{"formula": "In-Ga-O in the amorphous phase (In:Ga at. ratio 1:1)", "case": "O atom (bonded to 3 In and 1 Ga at 2.14 to 2.25 Å), defect-free, quenched sample 3", "xc": "LAK on r2SCAN geometries", "remark": "such values missed their lab check; a learned potential made the glass", "quadrupole coupling C_Q of ¹⁷O [MHz]": 1.67}
{"formula": "amorphous oxide with a metal composition of In:Ga:Zn = 2:2:1", "case": "O atom (bonded to 2 In and 1 Ga at 1.79 to 2.12 Å), defect-free, quenched sample 4", "xc": "r2SCAN with semicore states", "remark": "such values missed their lab check; a learned potential made the glass", "quadrupole coupling C_Q of ¹⁷O [MHz]": 5.67}
{"formula": "a-InGaZnO4 (cooling rate 270 K/ps)", "case": "O atom (bonded to 2 In, 1 Ga and 1 Zn at 1.86 to 2.43 Å), defect-free, quenched sample 7", "xc": "LAK on r2SCAN geometries", "remark": "such values missed their lab check; a learned potential made the glass", "quadrupole coupling C_Q of ¹⁷O [MHz]": -3.36}
{"formula": "amorphous In-Zn oxide (In:Zn = 1:3)", "case": "O atom (bonded to 3 In and 1 Zn at 1.99 to 2.38 Å), defect-free, quenched sample 2", "xc": "DFT-r2SCAN", "remark": "such values missed their lab check; a learned potential made the glass", "quadrupole coupling C_Q of ¹⁷O [MHz]": 1.55, "field-gradient asymmetry η": 0.85}
{"formula": "amorphous In-Ga oxide (In:Ga = 2:1)", "case": "O atom (bonded to 3 In; 3.95 Å from the defect) at interstitial H (charge -1; as H on metal; nearest metals Ga at 1.5 Å, Ga at 2.6 Å, Ga at 2.9 Å, In at 2.9 Å and In at 3.3 Å)", "xc": "DFT-r2SCAN", "remark": "such values missed their lab check; a learned potential made the glass; usually not the lowest form at this charge; includes a lasting rearrangement of the glass", "quadrupole coupling C_Q of ¹⁷O [MHz]": 5.06, "field-gradient asymmetry η": 0.88}
{"formula": "amorphous oxide with a metal composition of In:Ga:Zn = 3:1:1", "case": "O atom (bonded to 2 In and 1 Ga; 3.65 Å from the defect) at an O vacancy (charge +2; the missing O was bonded to 3 In; nearest metals In at 2.6 Å, In at 2.6 Å, In at 2.7 Å, In at 3.1 Å and In at 3.5 Å)", "xc": "HSE06 on r2SCAN geometries", "remark": "such values missed their lab check; a learned potential made the glass", "quadrupole coupling C_Q of ¹⁷O [MHz]": 6.18}
{"formula": "amorphous oxide with a metal composition of In:Ga:Zn = 1:1:4", "case": "O atom (bonded to 4 Zn; 2.93 Å from the defect) at interstitial H (charge -1; as H on metal; nearest metals Zn at 1.7 Å, Zn at 1.8 Å, Zn at 2.2 Å, Zn at 2.7 Å and Zn at 2.9 Å)", "xc": "HSE06 on r2SCAN geometries", "remark": "such values missed their lab check; a learned potential made the glass; usually not the lowest form at this charge", "quadrupole coupling C_Q of ¹⁷O [MHz]": 3.76}
{"formula": "amorphous oxide with a metal composition of In:Ga:Zn = 4:2:3", "case": "O atom (bonded to 2 In and 2 Zn; 3.63 Å from the defect) at interstitial H (charge -1; as a hydroxyl; nearest metals In at 2.6 Å, In at 2.8 Å, Zn at 2.8 Å, In at 2.9 Å and Zn at 3.0 Å)", "xc": "DFT-r2SCAN", "remark": "such values missed their lab check; a learned potential made the glass; it may ionize in a larger cell; metals trap two of the electrons, and in HSE06 such forms are almost never as stable as charge +1; the sign means little, as η is near 1", "quadrupole coupling C_Q of ¹⁷O [MHz]": 2.64, "field-gradient asymmetry η": 0.94}
{"formula": "In-Zn-O in the amorphous phase (In:Zn at. ratio 5:1)", "case": "O atom (bonded to 3 In and 1 Zn at 2.10 to 2.21 Å), defect-free, quenched sample 2", "xc": "DFT-r2SCAN", "remark": "such values missed their lab check; a learned potential made the glass", "quadrupole coupling C_Q of ¹⁷O [MHz]": -1.12, "field-gradient asymmetry η": 0.62}
{"formula": "amorphous oxide with a metal composition of In:Ga:Zn = 3:1:2", "case": "O atom (neighbours Zn at 2.04 Å (which has 4 O), In at 2.07 Å (6 O), In at 2.24 Å (5 O), In at 2.29 Å (5 O); 2.71 Å from the defect) at an O vacancy (charge 0; the missing O was bonded to 3 In; nearest metals In at 1.3 Å, In at 1.9 Å, In at 2.6 Å, In at 3.6 Å and Zn at 3.8 Å)", "xc": "DFT-r2SCAN", "remark": "such values missed their lab check; a learned potential made the glass", "quadrupole coupling C_Q of ¹⁷O [MHz]": -2.52, "field-gradient asymmetry η": 0.55}
{"formula": "amorphous-phase In2O3", "case": "O atom (bonded to 3 In; 1.99 Å from the defect) at interstitial H (charge +1; as a hydroxyl; nearest metals In at 2.7 Å, In at 2.8 Å, In at 3.1 Å, In at 3.2 Å and In at 3.2 Å)", "xc": "HSE06 on r2SCAN geometries", "remark": "such values missed their lab check; a learned potential made the glass; includes a lasting rearrangement of the glass", "quadrupole coupling C_Q of ¹⁷O [MHz]": 3.72}
{"formula": "amorphous oxide with a metal composition of In:Ga:Zn = 5:1:3", "case": "O atom (bonded to 1 Ga and 2 Zn; 2.74 Å from the defect) at interstitial H (charge -1; as H on metal; nearest metals Zn at 1.6 Å, Zn at 1.7 Å, Zn at 2.9 Å, In at 2.9 Å and Ga at 3.0 Å)", "xc": "HSE06 on r2SCAN geometries", "remark": "such values missed their lab check; a learned potential made the glass; usually not the lowest form at this charge; the sign means little, as η is near 1", "quadrupole coupling C_Q of ¹⁷O [MHz]": -4.84}
{"formula": "amorphous oxide with a metal composition of In:Ga:Zn = 2:3:1", "case": "O atom (bonded to 2 In and 1 Ga at 1.87 to 2.21 Å), defect-free, quenched sample 2", "xc": "DFT-r2SCAN", "remark": "such values missed their lab check; a learned potential made the glass", "quadrupole coupling C_Q of ¹⁷O [MHz]": 3.96, "field-gradient asymmetry η": 0.26}
{"formula": "amorphous Ga2O3", "case": "O atom (neighbours Ga at 1.88 Å (which has 3 O), Ga at 1.93 Å (5 O), Ga at 1.98 Å (5 O), Ga at 2.27 Å (5 O); 2.89 Å from the defect) at interstitial H (charge -1; as H on metal; nearest metals Ga at 1.5 Å, Ga at 2.9 Å, Ga at 2.9 Å, Ga at 3.0 Å and Ga at 3.0 Å)", "xc": "HSE06 on r2SCAN geometries", "remark": "such values missed their lab check; a learned potential made the glass; usually not the lowest form at this charge; includes a lasting rearrangement of the glass", "quadrupole coupling C_Q of ¹⁷O [MHz]": 3.35, "field-gradient asymmetry η": 0.34}
{"formula": "amorphous oxide with a metal composition of In:Ga:Zn = 2:1:2", "case": "O atom (bonded to 1 In and 3 Zn; 3.28 Å from the defect) at interstitial H (charge -1; as a hydroxyl; nearest metals Zn at 2.4 Å, Ga at 2.5 Å, Ga at 2.6 Å, In at 2.8 Å and Ga at 2.8 Å)", "xc": "HSE06 on r2SCAN geometries", "remark": "such values missed their lab check; a learned potential made the glass; the structure isn't a minimum in HSE06; it may ionize in a larger cell; metals trap two of the electrons, and in HSE06 such forms are almost never as stable as charge +1; includes a lasting rearrangement of the glass", "quadrupole coupling C_Q of ¹⁷O [MHz]": -2.42}
{"formula": "amorphous In-Ga-Zn oxide (In:Ga:Zn = 2:1:1)", "case": "O atom (bonded to 2 In and 1 Ga; 3.73 Å from the defect) at interstitial H (charge -1; as a hydroxyl; nearest metals Zn at 2.5 Å, Zn at 2.6 Å, Ga at 2.7 Å, In at 2.8 Å and Ga at 3.0 Å)", "xc": "HSE06 on r2SCAN geometries", "remark": "such values missed their lab check; a learned potential made the glass; the structure isn't a minimum in HSE06; metals trap two of the electrons, and in HSE06 such forms are almost never as stable as charge +1; includes a lasting rearrangement of the glass", "quadrupole coupling C_Q of ¹⁷O [MHz]": -4.40}
{"formula": "amorphous In-Ga-Zn oxide (In:Ga:Zn = 4:1:1)", "case": "O atom (bonded to 2 In and 2 Zn at 1.97 to 2.29 Å), defect-free, quenched sample 2", "xc": "LAK on r2SCAN geometries", "remark": "such values missed their lab check; a learned potential made the glass; the sign means little, as η is near 1", "quadrupole coupling C_Q of ¹⁷O [MHz]": -2.96}
{"formula": "amorphous oxide with a metal composition of In:Ga:Zn = 1:1:2", "case": "O atom (bonded to 1 In and 2 Zn; 3.68 Å from the defect) at an O vacancy (charge +2; the missing O was bonded to 1 Ga and 2 Zn; nearest metals Zn at 2.4 Å, Zn at 2.5 Å, Ga at 3.0 Å, Zn at 3.6 Å and Zn at 3.6 Å)", "xc": "DFT-r2SCAN", "remark": "such values missed their lab check; a learned potential made the glass", "quadrupole coupling C_Q of ¹⁷O [MHz]": 2.71, "field-gradient asymmetry η": 0.61}
{"formula": "amorphous oxide with a metal composition of In:Ga:Zn = 1:3:6", "case": "O atom (bonded to 1 In, 1 Ga and 1 Zn at 1.85 to 2.09 Å), defect-free, quenched sample 1", "xc": "r2SCAN with semicore states", "remark": "such values missed their lab check; a learned potential made the glass", "quadrupole coupling C_Q of ¹⁷O [MHz]": 4.18}
{"formula": "amorphous oxide with a metal composition of In:Ga:Zn = 5:1:6", "case": "O atom (bonded to 1 In, 1 Ga and 2 Zn at 1.83 to 2.25 Å), defect-free, quenched sample 2", "xc": "HSE06 on r2SCAN geometries", "remark": "such values missed their lab check; a learned potential made the glass", "quadrupole coupling C_Q of ¹⁷O [MHz]": 4.73}
{"formula": "amorphous oxide with a metal composition of In:Ga:Zn = 10:1:1", "case": "O atom (bonded to 3 In and 1 Zn at 1.89 to 2.23 Å), defect-free, quenched sample 2", "xc": "DFT-r2SCAN", "remark": "such values missed their lab check; a learned potential made the glass", "quadrupole coupling C_Q of ¹⁷O [MHz]": 1.05, "field-gradient asymmetry η": 0.74}
{"formula": "In-Zn-O in the amorphous phase (In:Zn at. ratio 1:5)", "case": "O atom (bonded to 3 In and 1 Zn; 3.80 Å from the defect) at interstitial H (charge +1; as a hydroxyl; nearest metals Zn at 2.4 Å, Zn at 2.5 Å, Zn at 2.6 Å, Zn at 2.6 Å and Zn at 2.7 Å)", "xc": "LAK on r2SCAN geometries", "remark": "such values missed their lab check; a learned potential made the glass; includes a lasting rearrangement of the glass; the sign means little, as η is near 1", "quadrupole coupling C_Q of ¹⁷O [MHz]": -2.39}
{"formula": "amorphous oxide with a metal composition of In:Ga:Zn = 1:3:2", "case": "O atom (bonded to 2 In and 2 Ga at 1.91 to 2.18 Å), defect-free, quenched sample 5", "xc": "LAK on r2SCAN geometries", "remark": "such values missed their lab check; a learned potential made the glass", "quadrupole coupling C_Q of ¹⁷O [MHz]": -0.74}
{"formula": "amorphous Ga-Zn oxide (Ga:Zn = 1:1)", "case": "O atom (bonded to 2 Ga and 1 Zn; 3.84 Å from the defect) at an O vacancy holding two H (charge +2; as one H on metal and a hydroxyl; the missing O was bonded to 2 Ga and 2 Zn; nearest metals Ga at 1.8 Å, Zn at 2.6 Å, Zn at 2.9 Å, Ga at 3.0 Å and Zn at 3.1 Å)", "xc": "HSE06 on r2SCAN geometries", "remark": "such values missed their lab check; a learned potential made the glass", "quadrupole coupling C_Q of ¹⁷O [MHz]": 6.86}